r2SCAN predicts that ZrRuZn₂ (Pmmn, no. 59) has an imaginary part of the interband dielectric function at 0.5 eV of 46, an imaginary part of the interband dielectric function at 0.75 eV of 33, an imaginary part of the interband dielectric function at 1 eV of 19, an imaginary part of the interband dielectric function at 1.25 eV of 19, an imaginary part of the interband dielectric function at 1.5 eV of 21 and an imaginary part of the interband dielectric function at 2 eV of 26.
r2SCAN predicts that BaNi2Cu3 (Cmcm) has an imaginary part of the interband dielectric function at 0.5 eV of 62, an imaginary part of the interband dielectric function at 0.75 eV of 44, an imaginary part of the interband dielectric function at 1 eV of 33, an imaginary part of the interband dielectric function at 1.25 eV of 30, an imaginary part of the interband dielectric function at 1.5 eV of 28 and an imaginary part of the interband dielectric function at 2 eV of 17.
r2SCAN gives Y2CTe (P63/mmc) an imaginary part of the interband dielectric function at 3 eV of 4.8 and an imaginary part of the interband dielectric function at 5 eV of 9.4.
r2SCAN gives NiRh2Ir (P4mm) an imaginary part of the interband dielectric function at 0.5 eV of 211, an imaginary part of the interband dielectric function at 0.75 eV of 120, an imaginary part of the interband dielectric function at 1 eV of 75, an imaginary part of the interband dielectric function at 1.25 eV of 54, an imaginary part of the interband dielectric function at 1.5 eV of 44 and an imaginary part of the interband dielectric function at 2 eV of 30.